First-principles data

At the transition-state theory on rev-vdW-DF2//r²SCAN+rVV10 (no better than guessing on published processes) level, the initial uptake of bis(ethylbenzene)molybdenum after the inhibitor 3-hexyne (100 Pa; a layer with a one-molecule gap in each cell wherever it stays) on bare TiN(100) surface versus an amorphous SiO2 surface with 4.1 OH per nm² (precursor at 10 Pa) (remark: this method missed its lab check on sticking probabilities; first steps on ideal surfaces, not a film's selectivity; one patch of a glass that a learned potential made; the limits are for a further step that takes 1 s or no time; the slab has a lower form; this approach missed its lab check on selectivity; uptake on SiO2 is rough; uptake on TiN(100) is rough) shows a lower limit of log10 of the uptake rate on TiN(100) over that on SiO2 at 150 °C of -0.6, a lower limit of log10 of the uptake rate on TiN(100) over that on SiO2 at 250 °C of -0.5, a lower limit of log10 of the uptake rate on TiN(100) over that on SiO2 at 350 °C of -4.3, an upper bound on log10(r_TiN(100)/r_SiO2) at 150 °C of 1.8, an upper bound on log10(r_TiN(100)/r_SiO2) at 250 °C of 4.1 and an upper bound on log10(r_TiN(100)/r_SiO2) at 350 °C of 1.8.